- F2I2K2Zn [I4/mmm]: HSE06 hybrid DFT calculated Eg^dir 3.77 eV
- La6MoO12 [R-3]: r2SCAN meta-GGA D_calc 6.12 g/cc, energy relative to the most stable decomposition products 8 meV atom⁻¹, cohesive energy 6.77 eV atom⁻¹